DFT results

Formula  Space group  Case  Method  Remark  Result
SrB2MnO6  R-3, no. 148  neutral antisite manganese on the strontium sublattice, 40-atom cell  GW (G0W0@HSE06)  -  calculated largest Eg near the Fermi energy 4.053 eV; calculated HOMO-LUMO gap 4.053 eV
Mg2TiRh4In  P4/mmm  -  BLYP  -  electronic DOS in a window of about ±0.4 eV centered on the Fermi energy 0.292 states/eV per atom
NaLiBa2H6  P4/mmm  Mg substituting for Na, 1 in 4  r2SCAN+D3(BJ)  doubtful: it includes the strain energy of another functional's geometry  energy of substitution 0.3 eV
gallium vanadate  Cmcm, no. 63  -  r2SCAN  -  V/N 11 A^3/atom
UH2O4  Cmce  Np substituting for U, 1 in 8  PBEsol+U+D3(BJ)-ATM  -  net spin magnetic moment per cell 1 μ_B; maximum local spin moment 0.801 μ_B
LiNa7O8  C2/m, no. 12  -  PBEsol  -  calculated density 2.583 g/cm³; ⟨dNN⟩ 1.952 angstrom; lattice parameter along the a axis 17.43 angstrom; b lattice parameter 3.679 angstrom; lattice constant c 6.373 angstrom; conventional-cell β 111.4 deg
LuIrAl  P-62m  (10-10) surface, 17.9 Å film  PBEsol  -  surface energy γ 1.8 J m-2
Au2Cu2RbK3Cl4Br8  P-4m2, no. 115  -  MACE-MPA-0+D3(BJ) (machine-learned potential)  -  E_form -1.1 eV per atom